First-principles data

r2SCAN+rVV10 run on m-ZrO2 (-111) slab in vacuum (P21/c, 6 cation layers), with 2 H2O taken up on each face, doped with 2 N for O and 1 O vacancy per 44 Å² cell, dopants in the outermost cation layer (remark: not checked against measurements) finished: solution energy (taking up NH3 and giving off H2O) = 1.182 eV per N